| crystal | case | method | remark | result |
|---|---|---|---|---|
| the reaction Co(CH2CHCH2)(CO)3* → Co(CH2CHCH2)(CO)2* + CO* on Co/Si-terminated CoSi(100) precovered with 20.5 Co per nm² | 1.56 nm² cell | harmonic transition-state theory on rev-vdW-DF2 | this method missed its lab check on clean surfaces' barriers; an adsorbed state may be short-lived; it may split as it lands; the barrier may be far too high, as the top wasn't joined to the reactant; no saddle, as the path falls straight to the products; may be too fast, as any rise to the separated fragments isn't counted | log10(k_1/s⁻¹), forward step, T = 200 °C 9.4; log10(k_1/s⁻¹), forward step, T = 300 °C 10.1; log10(k_1/s⁻¹), forward step, T = 400 °C 10.6 |
| amorphous In-Ga-Zn oxide (In:Ga:Zn = 1:3:6) | O atom (bonded to 1 Ga and 3 Zn at 1.86 to 2.08 Å), defect-free, quenched sample 6 | HSE06 on r2SCAN geometries | such values missed their lab check; a learned potential made the glass | electric quadrupole coupling constant C_Q of the O-17 nucleus -3.27 MHz |